Computed values

Na substituting for Ni in amorphous Ni55W45, mean across local environments, one per site | RPBE on r2SCAN geometries (remark: not checked against measurements; a learned potential made the glass; only 1 site gave a value; sites were chosen for an easy hop of the host's atom) | impurity–vacancy binding energy with a neighboring V_Ni (positive values mean attraction): -0.51 eV
bare θ-TaN(0001), ending in Ta, C atom (in C2H5; bonded to 3 H and C, and to Ta of the surface) of reacted EtSH (split into C2H5 (on Ta), S (on Ta) and H (on Ta)), coverage 1.12 per nm² | r2SCAN+rVV10 (remark: the surface is metastable, as it has a lower form; other products may be lower) | minimum bond distance r_min(C–H): 1.09 Å | longest C–H bond length: 1.14 Å | bonded C–C distance: 1.53 Å | C–Ta bond length to the surface: 2.67 Å | perpendicular height above the outermost heavy atom of the adsorbate-free substrate: 2.6 Å
diamond-cubic germanium, defect pair of a substitutional Al dopant and a substitutional Al dopant, spin-polarized, total moment 1 μB at charge state -1 and 0 μB at charge state -2 | DD-r2SCAN (remark: the pair isn't bound at some charges; the carrier changes its orbital on the way; from an extrapolated curve; such barriers missed their lab check, and real ones can be far lower) | Marcus activation energy for electron capture by the defect in charge state -1: 0.14 eV | Marcus activation energy for hole capture by the defect in charge state -2: 0.06 eV
initially bare amorphous HfO2, then modified (added HBr: 10.0 per nm²), recoil ejection of H3O from the surface, kick along the outward normal to the group H3O as a whole, which has no covalent bonds to the surface and whose O lies 1.36 Å below the highest atom, 1.19 nm² cell at 0 K, one trajectory after a recoil of 6.074 eV | r2SCAN molecular dynamics (remark: a learned potential made the glass) | surface-normal KE of H3O at 49.96 fs: 3.65 eV | surface-normal KE of H3O at 58.13 fs: 3.25 eV | surface-normal KE of H3O at 67.2 fs: 2.88 eV | surface-normal KE of H3O at 76.55 fs: 2.56 eV
theta-alumina, defect pair of N on the O site and the H interstitial, charge -1, spin 1/2, on the O site with 3 Al at a mean 1.83 Å, about Cs symmetry, nucleus: O with 3 Al at 1.79 to 1.86 Å, 2.39 Å from the atom with the most spin, mean of 2 alike | r2SCAN on HSE06 geometries (remark: this charge is never the stable one) | CQ(¹⁷O): 2.79 MHz | spin-up minus spin-down electron count in the atom's Voronoi cell: 0.036 electrons
Pca2_1 Hf0.5Zr0.5O2 (010) slab in vacuum (6 cation layers), spontaneous polarization along c, Hf/Zr/Hf/Zr plane sequence, top and bottom surfaces each with 1 H2O added per 27 Å² | LDA on r2SCAN+rVV10 geometries (remark: the same calculation in r2SCAN+rVV10 missed its lab check; the bare film is only metastable) | adsorption energy per H2O relative to the bare film (negative if favorable): -2.227 eV
tetragonal SiO2 (silica) [P41212, tetragonal], low cristobalite, [110] uniaxial tensile loading, transverse and shear stresses relaxed | DFT-r2SCAN (remark: past the first instability in r2SCAN) | lateral strain normal to both the tensile axis and [001] at 14.7% elongation: 1.6 %
amorphous multicomponent oxide with In, Ga and Zn cations in a mole ratio of 2:1:3, O atom (neighbours Ga at 1.92 Å (which has 4 O), In at 2.19 Å (6 O), In at 2.21 Å (5 O), In at 2.43 Å (6 O); 2.69 Å from the defect) at an O vacancy (charge +2; the missing O was bonded to 3 In and 1 Zn; nearest metals In at 2.2 Å, Zn at 2.4 Å, In at 2.4 Å, In at 2.5 Å and Zn at 2.8 Å), 1 eV smearing, energy calibration from the experimental ZnO peak position | r2SCAN with a full core hole (remark: such values missed their lab check; a learned potential made the glass) | O K-edge absorption threshold (taken at a cross-section of 0.25 Mb): 532.00 eV | centre of gravity of the oxygen K-edge X-ray absorption spectrum over 528–548 eV: 538.12 eV | energy position of peak 1 of 2 in the O K-edge X-ray absorption near-edge structure: 533.8 eV | hν at the 2nd of 2 O K-edge absorption maxima: 538.4 eV
the reaction COOH* → CO2* + H* on Rh(100) | rev-vdW-DF2 | d(O–H) at the transition state for the bond being cleaved: 1.43 Å | ν‡ (magnitude of the imaginary frequency, fixed slab): 1341 1/cm | net QTAIM charge on the adsorbate in the transition state: -0.34 e | E_ZPE(TS) − E_ZPE(IS): -0.20 eV
amorphous multicomponent oxide with In, Ga and Zn cations in a mole ratio of 2:3:1, Ga atom (bonded to 4 O at 1.82 to 1.84 Å), undefected host, quenched structure no. 6 | r2SCAN with semicore states (remark: such values missed their lab check; a learned potential made the glass) | gallium-71 quadrupolar coupling C_Q: 20.4 MHz
amorphous indium-gallium oxide (1:1 In:Ga), Ga atom (bonded to 4 O; 3.25 Å from the defect) at interstitial H (charge -1; as a hydroxyl; nearest metals In at 2.4 Å, Ga at 2.4 Å, Ga at 2.5 Å, Ga at 2.8 Å and Ga at 3.1 Å) | HSE06 on r2SCAN geometries (remark: such values missed their lab check; a learned potential made the glass; it may ionize in a larger cell; metals trap two of the electrons, and in HSE06 such forms are almost never as stable as charge +1) | gallium-71 quadrupolar coupling C_Q: 19.0 MHz
protonolysis reaction W(NH2)3Cl2(g) + NH3(g) → W(NH2)4Cl(g) + HCl(g) | ωB97X-D3(BJ) | S(TS) − S(separated reactants) at 298 K and 1 bar on the doublet spin surface: -146.7 J/(mol K) | ZPVE term in the enthalpy barrier for the doublet channel with respect to infinitely separated reactants: -6.3 kJ/mol
Si-Si bond oxidation of SiH(OSiH3)(SiH3)-SiH3 (cluster model of silicon's native oxide) by H2O2 with HF in aqueous solution, 3 more explicit waters, c(etchant) = 1 mol/L, etchant preassembled, oxidation in multiple steps | B3LYP-D4/C-PCM (remark: this method missed its lab check) | free energy difference at 25 °C between the two points that fix the ωB97M-V barrier (upper minus lower): 102.2 kJ/mol
Ga vacancy with added H near the interface of pseudomorphic Al0.25Ga0.75N on GaN(0001), 4.2 Å into the Al0.25Ga0.75N from interface 1, the Ga face, (0001), of GaN against Al0.25Ga0.75N | HISS (remark: one site in one model; the defect moves or rebonds away from this site; not checked against measurements) | E_bind of H (isolated-atom reference, positive = stable against loss of the atom), same charge +4 with and without the atom: 4.66 eV | E_bind of H (isolated-atom reference, positive = stable against loss of the atom), same charge +3 with and without the atom: 4.27 eV | E_bind of H (isolated-atom reference, positive = stable against loss of the atom), same charge +2 with and without the atom: 3.84 eV | E_bind(H) (relative to the isolated atom, εF at the VBM of GaN, positive if exothermic): 4.66 eV
gas-phase reaction Zn(C2H5)2 → ZnH(C2H5) + C2H4 | CCSD(T)//PBE0-D3(BJ) (remark: the same calculation in ωB97M-V missed its lab check on main-group barriers) | enthalpy of activation at 298 K for a single step: 187.2 kJ/mol
c-silicon, defect pair of a substitutional Au dopant and a substitutional S dopant, charge +1, spin 1, about C3v symmetry, nucleus: Si with 3 Si at 2.33 to 2.34 Å and 1 Au at 2.40 Å, 2.4 Å from the atom with the most spin, mean of 3 alike | DFT-HSE06 (remark: the ground state is unsure; the isotropic part lacks core polarization) | ²⁹Si a_iso: -49.8 MHz | silicon-29 dipolar hyperfine coupling constant (A∥ − A_iso)/2: -15.4 MHz
sinoite (disilicon dinitride oxide), defect pair of Al on the Si site and Al on the Si site, spin-1 center in the 0 charge state, symmetry close to C1 | PBEsol on HSE06 geometries | N↑ − N↓ summed over all Al atoms: 0.00 electrons | N↑ − N↓ summed over all N atoms: 1.77 electrons | N↑ − N↓ summed over all O atoms: 0.22 electrons | N↑ − N↓ summed over all Si atoms: 0.01 electrons
WN [Pm-3m], Na on W's site | DFT-r2SCAN (remark: not checked against measurements) | Na impurity formation energy, referenced to bulk Na and bulk W: 3.48 eV
Al(111) with 25% of its top-layer atoms replaced by Pd | RPBE (remark: the added element's arrangement is assumed) | work function Φ: 3.97 eV
a Si vacancy near the interface of HfSiO4 on Si(001), 1.8 Å into the Si from interface 1, the upper (001) face of Si against HfSiO4, at a site bonded to 4 Si, Fermi level at the VBM of Si, against Si | DFT-HSE06 (remark: one site in one model; the defect moves or rebonds away from this site; includes a wider rearrangement of the stack; not checked against measurements) | ΔEf, charge state 0: 2.94 eV
amorphous indium-zinc oxide (1:5 In:Zn), O atom (neighbours Zn at 1.90 Å (which has 4 O), Zn at 2.06 Å (4 O), In at 2.15 Å (3 O), In at 2.42 Å (6 O); 2.44 Å from the defect) at an O vacancy with one H 3.5 Å away (charge -1; as H on metal; the missing O was bonded to 1 In and 3 Zn; the metals nearest to the vacant site are In at 1.6 Å, Zn at 1.9 Å, Zn at 2.6 Å, Zn at 2.6 Å and Zn at 3.0 Å) | LAK ΔSCF on r2SCAN geometries (remark: not checked against measurements; a learned potential made the glass; metals trap two of the electrons, and in HSE06 such forms are almost never as stable as charge +1; includes a lasting rearrangement of the glass; without the cell's charged background, about 0.2 eV higher per unit of positive charge) | O 1s BE shift vs. mean O BE of the defect-free film: -0.74 eV
amorphous In-Zn oxide (In:Zn = 1:2), O atom (bonded to 1 In and 3 Zn; 2.95 Å from the defect) at an O vacancy (charge 0; the missing O was bonded to 1 In and 3 Zn; nearest metals Zn at 1.5 Å, Zn at 1.7 Å, Zn at 1.8 Å, In at 2.8 Å and In at 2.9 Å) | HSE06 on r2SCAN geometries (remark: such values missed their lab check; a learned potential made the glass) | nuclear quadrupole coupling constant C_Q of ¹⁷O: 1.29 MHz
interstitial H in amorphous In-W oxide (In:W = 5:1), 165-atom sample no. 2 | HISS (remark: a learned potential made the glass; the activation energy is too high, to judge by measurements on In-Ga-Zn oxides) | effective long-range hopping barrier with the deepest site as energy zero, charge +1: 1.66 eV
hydrogen in-diffusion at the ferromagnetic nickel(111) surface, surface → subsurface (0–2.15 Å) step for the most weakly bound of 10.5 H nm⁻² (5/cell), between the most stable sites of each, other adatoms on the surface, no tunneling | r2SCAN+rVV10 + harmonic transition-state theory on rescaled rev-vdW-DF2 geometries and vibrations (remark: not checked against measurements) | log₁₀(k/s⁻¹) at 200 °C: 3.5 | log₁₀(k/s⁻¹) at 300 °C: 5.2 | log₁₀(k/s⁻¹) at 400 °C: 6.4
gas-phase reaction Rh(hfac)(CO)2 + H2O2 → Rh(OOH)(CO)2 + Hhfac, Hhfac: hexafluoroacetylacetone (enol), hfac: hexafluoroacetylacetonate | collision-limit rate theory on PW6B95-D3(BJ)//ωB97X-D3(BJ) (remark: the same calculation in ωB97M-V missed its lab check on rates; no saddle was found, and the real rate may be far lower; a second search found a slower path, over a saddle) | common logarithm of an upper bound on the second-order rate coefficient in cm³ molecule⁻¹ s⁻¹ at 100 °C in the infinite-pressure limit: -21.7 | common logarithm of an upper bound on the second-order rate coefficient in cm³ molecule⁻¹ s⁻¹ at 200 °C in the infinite-pressure limit: -18.7 | common logarithm of an upper bound on the second-order rate coefficient in cm³ molecule⁻¹ s⁻¹ at 300 °C in the infinite-pressure limit: -16.7 | common logarithm of an upper bound on the second-order rate coefficient in cm³ molecule⁻¹ s⁻¹ at 400 °C in the infinite-pressure limit: -15.3
amorphous gallium-zinc oxide (1:5 Ga:Zn), mean spectrum of 8 random O atoms, undefected host, quenched structure no. 2, broadening width 1 eV, energies corrected to reproduce the experimental peak in ZnO | LAK with a full core hole on r2SCAN geometries (remark: such values missed their lab check; a learned potential made the glass) | O K-edge absorption threshold (taken at a cross-section of 0.25 Mb): 531.97 eV | centre of gravity of the oxygen K-edge X-ray absorption spectrum over 528–548 eV: 538.58 eV | energy position of peak 1 of 2 in the O K-edge X-ray absorption near-edge structure: 535.0 eV | hν at the 2nd of 2 O K-edge absorption maxima: 537.1 eV
C [Fd-3m], Co on C's site, charge -2, 3 unpaired electrons, no free-carrier scattering, 1e20 defects/cm³ | PBEsol (partly with r2SCAN force constants) + T-matrix and Boltzmann transport (remark: the same calculation in r2SCAN missed its lab check on dopants that give free carriers; leaves out scattering by the defect's spin or reorientation; from a small supercell, whose images affect the defect strongly) | phonon thermal conductivity at 300 K with mean free paths limited to 20 nm by boundary scattering: 63.0 W/m·K | phonon thermal conductivity at 300 K with mean free paths limited to 100 nm by boundary scattering: 165 W/m·K | phonon thermal conductivity at 300 K with mean free paths limited to 1000 nm by boundary scattering: 309 W/m·K
a-Ta2O5 with OH coverage of 4.7 nm⁻², C atom (in C8H24N4Ta; bonded to 3 H and N; one of 8 alike) of the adsorbed product of the step O-H* + Ta(NMe2)5 → O-Ta(NMe2)4* + HNMe2, at a coverage of 0.79/nm² | PBEsol ΔSCF on r2SCAN+rVV10 geometries (remark: its lab check passed, but had no case like this; one small patch, and a learned potential made the glass; the surface is metastable, as it has a lower form; the product may have lower forms) | C 1s core ionization energy (relative to the vacuum level of the surface with no adsorbate, calibrated using one experimental peak): 289.67 eV
gaseous ZrCl4(NCMe), name: (acetonitrile)tetrachlorozirconium | ωB97M-V//ωB97X-D3(BJ) (remark: not checked against measurements) | anion VDE (rearranged anion structure): 3.39 eV
the aqueous cleavage of the Si-Si bond of SiF3-SiH2OH (a cluster model of silicon) by water, 3 further explicit waters, in pure water, associative path | ωB97M-V/SMD//B3LYP-D4 (remark: this method missed its lab check) | largest free energy barrier at 25 °C measured from the reactants or any preceding minimum: 83.5 kJ/mol | log10 of the reaction rate per bond in 1/s from the Eyring equation for pure water at 25 °C: -1.8
protonolysis reaction Hf(CH3O)4(g) + HI(g) → Hf(CH3O)3I(g) + CH3OH(g) | ωB97X-D3(BJ) | ΔS‡(298 K, 1 bar) relative to separated reactants on the singlet surface: -145.1 J/(mol K) | zero-point energy correction to the activation enthalpy from separated reactants (singlet pathway): 4.6 kJ/mol
4H-SiC [P63mc], Mo on Si's site, 4H polytype, quasi-cubic (k) Si site, charge +1, 1 unpaired electron | DFT-r2SCAN (remark: rough, as its electronic state depends on the k-points) | Mo off-centering distance d_off: 0.07 Å